DFT results

- NaBaP3O9 (space group No. 19), V_{O}, site 4a at 0.18 0.69 0.13: DFT-HSE06 (remark: further charges may be stable) (2+/0) level relative to the valence band maximum 2.66 eV, (2+/0) level's depth below the conduction band minimum 4.80 eV
- Ba6Fe8S15 (space group I4/m), (110) surface, ending in half a plane of Ba2S over S: DFT-r2SCAN mean in-plane tensile surface stress 0.1 N/m
- δ-yttrium sesquisulfide (space group No. 11), (001)-oriented surface, terminated by YS over S, from the bulk band edges: DFT-r2SCAN conduction band minimum below the vacuum level 3.5 eV
- SrMnSbF (space group No. 129), (110)-oriented surface, terminated by a half-occupied layer of MnF over SrSb, from the bulk band edges: DFT-r2SCAN valence band maximum below the vacuum level 3.8 eV
- Mn0.25Sc0.75Se (space group No. 225), configurationally random alloy: DFT-r2SCAN atomic volume 20 Å^3/atom
- PbCrO(BO3) (space group No. 62), (100)-oriented surface, terminated by O (out of 3 O) over B, 2 O (out of 3 O) and O: r2SCAN+U surface energy 1.3 J m⁻²
- Ni2CoSe4 (space group C2/m): DFT-r2SCAN atomic volume 17 Å^3/atom
- scandium indium selenide (ScInSe2) (space group No. 160), Se_{In}: r2SCAN+rVV10 with HSE06 band edges (0/1-) level relative to the valence band maximum 0.00 eV, (0/1-) level's depth below the conduction band minimum 0.39 eV